Simulation summary

According to r²SCAN+rVV10, a sheet of Hf2N2FBr (remark: doubtful) has an electron affinity χ of 3.9 eV. According to WC, a freestanding sheet of In2Ga2Se3Te (+0.75% biaxial strain in its plane) (remark: doubtful) has an electron affinity χ of 4.0 eV. At the rSCAN level, a freestanding sheet of TiSn3S8 shows an electron affinity χ of 6.0 eV. At the HSE06 hybrid DFT level, a sheet of CdSe shows an electron affinity χ of 4.3 eV.